Calculations on the recoil ejection of HfF from the surface of reconstruction of clean monoclinic HfO2(001) in which 2 F were then put in place of O at 0.9 per nm² (kick along the outward normal to the group HfF as a whole with ligands that it shared with its neighbours, which has 6 Hf-O and 1 F-Hf bonds to the surface and whose Hf lies 1.42 Å below the highest atom, 1.06 nm² cell at 0 K, one trajectory after a recoil of 23.85 eV, the departing fragment being the kicked atoms with any ligands that hung on them, less any that have broken away) with r²SCAN molecular dynamics yield a spin moment integrated in the departing fragment's atomic spheres at 315.27 fs of 0.00 μB.